First-principles data

At the rev-vdW-DF2 level, SiMe3(OH) adsorbed on bare Mo(110) (coverage 0.89 per nm², intact) shows a shortest bond from adsorbate O to surface Mo of 2.23 Å.